Computed values

Q: What does DFT-r2SCAN give for Cr$_2$GeMnSe$_6$ (R3, rhombohedral)?
A: The in-plane electron effective mass m*$_{ab}$ is 2.6 m_0 and the effective electron mass in the c direction is 2.2 m_0.

Task: estimate the r2SCAN+rVV10 result for K2HgSnTe4 (I-42m).
Answer: in-plane electron effective mass m*$_{ab}$ 0.27 m_0 and effective electron mass in the c direction 0.25 m_0